Crystal & Case & Theory & Remark & Core-level Zn 2p binding-energy shift (relative to its element's mean in the defect-free film) [eV] \\
\hline
amorphous InGaZnO4 (cooled at 3 K/ps) & Zn atom (neighbours O at 1.82, 1.91 and 1.98 Å; nearest metal Ga at 2.78 Å; 2.32 Å from the defect) at an O vacancy (charge +2; the missing O was bonded to 1 In, 1 Ga and 1 Zn; nearest metals Ga at 2.2 Å, In at 2.3 Å, Zn at 2.3 Å, Zn at 2.7 Å and Zn at 3.2 Å) & LAK ΔSCF on r²SCAN geometries & not checked against measurements; a learned potential made the glass; without the cell's charged background, about 0.2 eV higher per unit of positive charge & 0.74 \\